Calculated properties

1. amorphous Ga2O3, H atom (of a hydroxyl; nearest O at 0.970 and 2.25 Å; its O has Ga at 1.86 Å (which has 5 O), Ga at 1.95 Å (5 O)) at interstitial H (charge +1; as a hydroxyl; nearest metals Ga at 2.3 Å, Ga at 2.3 Å, Ga at 2.8 Å, Ga at 2.8 Å and Ga at 3.2 Å): LAK on r2SCAN geometries (remark: such values missed their lab check, which had only other elements; a learned potential made the glass) NQCC C_Q for ²H 0.284 MHz, quadrupolar asymmetry 0.08
2. amorphous Al2O3 with a surface OH concentration of 7.2 × 10¹⁴ cm⁻², etch step *Al + *OH + HCl(g) → *Al-Cl + H2O(g) (HCl turning OH into H2O), lateral cell area of 1.11 nm²: r2SCAN+rVV10 (remark: one patch of a glass that a learned potential made; the saddle covers only a later part of the step; the surface is metastable, as it has a lower form) ZPVE correction to the energy barrier measured from the first point of the pathway 0.09 eV, ZPE correction to the transition-state energy (vs. separated reactants) 0.15 eV